First-principles data

splitting of surface-bound HCOOH into surface-bound COOH and H on the iridium (111) surface already carrying 1.9 ethylcyclopentadienyl ligands per square nanometer, surface cell area 1.61 nm²
functional: optB88-vdW//rev-vdW-DF2
remark: the same calculation in rev-vdW-DF2 missed its lab check on clean surfaces' barriers; any barrier to entering the layer is left out
transition-state energy relative to the gas-phase reactant: -0.10 eV

amorphous ternary oxide containing indium and zinc in a mole ratio of 1 to 1, Zn atom (bonded to 4 O; 3.31 Å from the defect) at an O vacancy (charge 0; the missing O was bonded to 3 In and 1 Zn; nearest metals Zn at 1.6 Å, In at 2.0 Å, In at 2.0 Å, In at 2.9 Å and In at 3.1 Å)
functional: r²SCAN
remark: not checked against measurements; a learned potential made the glass; with the core hole its sign may differ
Zn 1s XPS binding energy shift (initial-state approximation) referenced to the mean of all Zn sites in the defect-free film: 0.27 eV
Zn 1s BE shift (initial state only, same atom, defective minus pristine): 0.06 eV

hydroxylated anatase TiO2(001), with 4.7 terminal OH per nm², F atom (bonded to Ti of the surface; one of 2 alike) of reacted XeF2 (split into Xe (with no bond to the surface) and 2 × F (on Ti)), coverage 0.78 per nm²
functional: r2SCAN+rVV10
remark: the real surface's full reconstruction is left out; other products may be lower
adsorbate–surface F–Ti bond length: 1.77 Å
height along the surface normal, measured from the adsorbate-free slab's topmost heavy atom: 0.3 Å

single Zn atom adsorbed on monolayer WS2
functional: transition-state theory on HSE06//r2SCAN+rVV10 with r2SCAN+rVV10's prefactor
remark: the same calculation in r2SCAN+rVV10 missed its lab check on barriers; only a scale, as the barrier is under 3 kT
Γ_hop per path in the easiest direction at 25 °C: 5.7e+11 s⁻¹
Γ_hop per path in the easiest direction at 100 °C: 5.8e+11 s⁻¹
Γ_hop per path in the easiest direction at 250 °C: 5.9e+11 s⁻¹
Γ_hop per path in the easiest direction at 400 °C: 6e+11 s⁻¹

clean Si0.25Ge0.75(001)-2×1, band of the scissor of BH2 bonded to Si (one mode per cell) at the reacting site after the step BH3(g) → BH2* + H* (at the two atoms of one dimer (bare Si and bare Si)), 2.5 nm² cell
functional: rev-vdW-DF2
remark: the product may have lower forms
ν̃_harm: 1064 cm^-1

silicon-rich hydrogenated amorphous silicon nitride (SiN:H) with 13% H (modelled as Si52N56H16), reaction Si-N + HCl → Si-Cl + H-N of one molecule with one Si-N bond, at one 1.73 Å bond picked as typical, with the attacked Si bonded to 1 H, 2 N and 1 Si, and the leaving N to 3 Si at angles of 108° and 127° to the bond
functional: r2SCAN on r2SCAN+rVV10 geometries
remark: barely checked against measurements; the glass is a bond-switching model; probably about 0.2 eV too low, to judge by coupled cluster on molecules; the highest of 2 saddles; the attacked bond doesn't fully break; a higher saddle may lie on the way
ΔE‡ (relative to the separated gas molecule and glass): 1.63 eV
activation energy relative to the molecule's lowest-energy state next to the bond: 1.75 eV

bare GaN(10-10) surface, band of the torsion of CH3 bonded to N (mixed with the skeletal bend at Ga bonded to four N; motion of the slab's own bonds; one mode per cell) at the reacting site after the step SiMe3(NMe2) → SiMe3* + NMe2*, cell area 1.0 nm²
functional: PBEsol
remark: not checked against measurements; the product may have lower forms; less sure, as it couples to atoms that were held; rough, from few k-points
infrared band strength per cell, summed over the two in-plane axes: 25 km/mol

In_i near the a-HfO2/a-InGaZn4O7 interface, 6.0 Å into the amorphous HfO2 from interface 1, bonded to 6 O at charge +3, bonded to 1 Hf + 3 O at charge +1
functional: HSE06
remark: one site in one model; one charge is only metastable; not converged with the cell's size; this method missed its lab check; includes rebonding
vertical CTL (+1 → +2) referenced to the VBM of a-InGaZn4O7: 1.74 eV
relaxation energy after the vertical transition from charge +1 to +2: 1.61 eV
mass-weighted distortion ΔQ (+2/+1): 14.6 amu^½ Å

B diffusion from a deeper to a shallower site at Si/Ti-terminated TiSi(210), axes b < c < a, 1.0 B atoms/nm², from its most stable site up to 2.15 Å deep to that on the surface
functional: r2SCAN+rVV10 + harmonic transition-state theory on rescaled rev-vdW-DF2 geometries and vibrations
remark: not checked against measurements; run without spin, though it may be magnetic; a host atom moved far off its site; the saddle leads to a state with a displaced host atom
base-10 logarithm of the rate constant in s⁻¹ at 200 °C: -9.9
base-10 logarithm of the rate constant in s⁻¹ at 300 °C: -5.9
base-10 logarithm of the rate constant in s⁻¹ at 400 °C: -3.1

CH3CHOH(ads) on Ru(0001) (1.9 CH3C5H4/nm² preadsorbed), surface cell area 1.59 nm²
functional: optB88-vdW//rev-vdW-DF2
remark: the same calculation in rev-vdW-DF2 missed its lab check on clean surfaces
E_form (ref. CH4(g), H2O(g), H2(g)): 1.37 eV

atomic Cu adsorbed on Al-terminated θ-CuAl2(001) precovered with 6.2 C2H5 per nm², surface cell area 1.46 nm²
functional: rev-vdW-DF2
remark: this method missed its lab check on clean surfaces; the surface itself rearranges; the layer rearranges into a lower form than its reference; an adsorbed atom has sunk below the surface
ΔE_form vs. Cu(s): -0.07 eV
E_ads − E_ads(clean surface), positive if weaker: -0.47 eV

rupture of the Si–N linkage of Si(NH2)F2-N(SiH3)2, a molecular model of silicon nitride, by HF together with HCl in aqueous medium, explicit solvation by 3 extra waters, 1 molar etchant in preassociated form, associative channel
functional: LC-ωPBE-D3(BJ)/SMD//B3LYP-D4
remark: this method missed its lab check; a structure keeps a stray imaginary mode; probably overstates the barrier, as another protonated group would leave first; ωB97M-V's Si-N barriers are far below those from measured etch rates
ΔG‡ at 25 °C (maximum rise in G from the reactants or any prior minimum): 36.9 kJ/mol
log10 of the reaction rate per bond in 1/s from the Eyring equation at 25 °C with the preassociated etchant complex at 1 M: 6.3

zinc-blende ZnS, vanadium replacing Zn, global-minimum configuration found for each charge state
functional: DD-r2SCAN
remark: not checked against measurements
isotropic elastic dipole in charge state +1 with the Fermi level at the VBM (positive for lattice expansion): 2.8 eV

adsorbate-free monoclinic ZrO2(-111) surface, ordered monolayer of the alcohol C8H18O (R-OH → RO* + H*, R = octyl, H* on a surface anion), coverage 4.51 molecules nm⁻², 2 per surface cell
functional: optB88-vdW on rev-vdW-DF2 geometries
remark: not checked against measurements; protons moved, so the layer isn't quite the equation's product
per-molecule reaction energy ΔEr (from the uncoated surface and gaseous reactant, ΔEr < 0 favorable): -2.14 eV

otherwise clean GaP(110), reaction AsH2C(CH3)3(g) + CH3* → AsHC(CH3)3* + CH4(g) (exchange with a surface group; the molecule's H atom bonds to the surface group's C atom, and the rest of the molecule stays on the surface) at a surface Ga atom, a neighbouring P bears H, 1.25 nm² cell
functional: transition-state theory on HSE06-D3(BJ)//r2SCAN+rVV10
remark: not checked against measurements
log10(k/s⁻¹) from the adsorbed state at 400 °C: -0.3
log10(k/s⁻¹) from the adsorbed state at 550 °C: 2.0
log10(k/s⁻¹) from the adsorbed state at 700 °C: 3.6

cubic C (space group No. 227), pair made of a native C interstitial and a Ge substitutional, charge -1, spin 1/2, about Cs symmetry, nucleus: C with 4 C at 1.44 to 1.58 Å, 2.22 Å from the atom with the most spin, mean of 2 alike
functional: PBEsol on HSE06 geometries
¹³C Fermi contact term a: 67.6 MHz
axial component b of the carbon-13 hyperfine tensor (A∥ = a + 2b): 5.17 MHz
∫(ρ↑ − ρ↓) dV over the atom's Voronoi cell: 0.040 electrons

the gas-phase reaction HfCp2Cl2 + cyclo[CH2SiH2CH2SiH2] → Hf(CH2SiH2CH2SiH2(cyclo[CHCHCHCHCH]))CpCl2, second reactant: a molecular model of a carbosilane ring of two Si; surface modeled: a low-k organosilicate
functional: ωB97X-D3(BJ)
entropy change of the reaction at 298 K and 1 bar: -153.3 J/(mol K)
vibrational zero-point term in ΔrH: -1.0 kJ/mol

amorphous ternary oxide containing indium and zinc in a mole ratio of 2 to 1, O atom (bonded to 3 In; to 4 In without the defect; 2.73 Å from the defect) at an O vacancy (charge +2; the missing O was bonded to 3 In and 1 Zn; nearest metals Zn at 2.1 Å, In at 2.4 Å, In at 2.5 Å, In at 3.0 Å and Zn at 3.7 Å)
functional: HSE06 on r2SCAN geometries
remark: such values missed their lab check; a learned potential made the glass; includes a lasting rearrangement of the glass
nuclear quadrupole coupling constant C_Q of ¹⁷O: 4.76 MHz

hydrogen interstitial defect in amorphous In-Ga-Mg oxide of metal composition In:Ga:Mg = 1:1:1, independent structural model 5 with 154 atoms
functional: HSE06 (relaxed in HSE06)
remark: a learned potential made the glass; the activation energy is too high, to judge by measurements on In-Ga-Zn oxides
Em (long-range, from the deepest site), q = +1: 1.99 eV

ferroelectric LiTaO3, As interstitial defect
functional: HSE06
remark: a lower state may be missing; the guest may have taken a host atom's site; this method missed its lab check
highest stable defect charge state: 5 e

amorphous phase of In-Ga-Zn-O with 2:1:1 cation stoichiometry, O atom (bonded to 2 In and 1 Ga; to 1 In and 1 Ga without the defect; 3.42 Å from the defect) at an O vacancy (charge 0; the missing O was bonded to 1 In and 2 Ga; nearest metals In at 1.6 Å, Ga at 1.7 Å, Ga at 2.2 Å, Zn at 3.4 Å and Zn at 3.5 Å)
functional: HSE06 on r2SCAN geometries
remark: such values missed their lab check; a learned potential made the glass
nuclear quadrupole coupling constant C_Q of ¹⁷O: 4.01 MHz

adsorbed Pb monomer on TiN(111) precovered with one monolayer of O in the positions of the next N atoms
functional: RPBE
remark: the same calculation in r2SCAN+rVV10 missed its lab check on barriers; an idealized termination
activation energy for adatom hopping along the easiest direction: 0.255 eV

gaseous ZrCl3(NMe2), name: trichloro(dimethylamido)zirconium
functional: G0W0@ωB97X-D3(BJ)//ωB97X-D3(BJ)
remark: not checked against measurements
ionization energy of occupied level 7, counted from the highest, degenerate levels grouped: 12.6 eV
ionization energy of occupied level 8, counted from the highest, degenerate levels grouped: 12.8 eV
ionization energy of occupied level 9, counted from the highest, degenerate levels grouped: 13.2 eV
ionization energy of occupied level 10, counted from the highest, degenerate levels grouped: 14.1 eV
ionization energy of occupied level 11, counted from the highest, degenerate levels grouped: 14.7 eV
ionization energy of occupied level 12, counted from the highest, degenerate levels grouped: 16.0 eV

beta-Si3N4, pair made of an O interstitial defect and P replacing Si, M_tot = 0 μ_B at q = +1, M_tot = 1 μ_B at q = 0, metastable state at q = 0
functional: HISS
remark: the pair isn't bound at some charges; the carrier changes its orbital on the way; from an extrapolated curve; such barriers missed their lab check, and real ones can be far lower
classical barrier for electron capture at charge state +1 (configuration-coordinate diagram): 0.02 eV

N diffusion in the Σ9 symmetric tilt grain boundary of fcc Rh with (221) boundary plane and [1-10] tilt axis
functional: PBEsol
remark: the same calculation in r2SCAN missed its lab check
sum of migration energy along [1-10] and any defect formation energy: 0.65 eV
sum of migration energy along [11-4] and any defect formation energy: 1.74 eV
activation energy difference relative to bulk diffusion, along the easiest direction: -0.75 eV
lowest grain-boundary diffusion activation energy relative to bulk, including the segregation energy: -1.84 eV

Pt atom inserted into amorphous W36Si14N50, optimized from starting points in the largest free-volume pockets, avg. over sites
functional: r²SCAN
remark: this method missed its lab check; a learned potential made the glass; the glass settled further at some sites; single hops understate the barrier to diffusion
lowest barrier for a single hop: 1.26 eV
saddle-point energy of the lowest-barrier hop relative to bulk Pt: 1.78 eV

MgO, pair made of Ti replacing Mg and Li replacing Mg, global-minimum configuration found for each charge state
functional: DD-r2SCAN
remark: not checked against measurements
donor level (+/0) above Ev: 4.31 eV
pressure coefficient of ε(+1/0) − EV: 6 meV/GPa
pressure coefficient of the (+1/0) transition level relative to the conduction band, as depth below the CBM: 59 meV/GPa

reaction Ni(CH2CHCH2)(Cp)* → Ni(Cp)* + CH2CHCH2* on Ni/Si-terminated NiSi(111) precovered with 1.9 (Cp) per nm², surface cell area 1.54 nm²
functional: harmonic transition-state theory on rev-vdW-DF2
remark: this method missed its lab check on clean surfaces' barriers; DFT didn't follow the whole path; may be too fast, as any rise to the separated fragments isn't counted
log10(kf/s⁻¹) at 200 °C: 10.4
log10(kf/s⁻¹) at 300 °C: 11.0
log10(kf/s⁻¹) at 400 °C: 11.3
log10 of the unblocked reaction probability per gas-surface encounter at 300 °C (no blocking by the layer): 0.0

amorphous ternary oxide containing gallium and zinc in a mole ratio of 5 to 1, O atom (bonded to 2 Ga and 1 Zn; 3.14 Å from the defect) at an O vacancy (charge 0; the missing O was bonded to 3 Ga; nearest metals Ga at 1.6 Å, Ga at 1.6 Å, Ga at 2.9 Å, Zn at 3.7 Å and Ga at 3.7 Å)
functional: r²SCAN
remark: not checked against measurements; a learned potential made the glass; with the core hole its sign may differ
O 1s XPS binding energy shift (initial-state approximation) referenced to the mean of all O sites in the defect-free film: -0.20 eV
O 1s BE shift (initial state only, same atom, defective minus pristine): -0.50 eV

substitutional Ti on the Ru site in amorphous Ru50Zr50, mean of the per-site values
functional: r²SCAN
remark: a learned potential made the glass
q_Bader(Ti): 0.87 e
VB(Ti): 12.9 Å^3
on-site magnetic moment of Ti: 0 μ_B
NN distance around Ti: 2.42 Å

outward hopping of atomic F at the W(100) facet, 1.2 F atoms/nm², from the most stable subsurface site within 2.15 Å of the surface to the most stable surface site
functional: r2SCAN+rVV10 + harmonic transition-state theory on rescaled rev-vdW-DF2 geometries and vibrations
remark: not checked against measurements
base-10 logarithm of the rate constant in s⁻¹ at 200 °C: 8.0
base-10 logarithm of the rate constant in s⁻¹ at 300 °C: 8.7
base-10 logarithm of the rate constant in s⁻¹ at 400 °C: 9.1

H atom transfer from adsorbed CH2CH(CH2)NH to the Al-terminated NiAl(100) surface, leaving CH2CH(CH2)N*
functional: r2SCAN+rVV10//rev-vdW-DF2
remark: the same calculation in rev-vdW-DF2 missed its lab check
forward activation barrier from the adsorbed reactant: 1.91 eV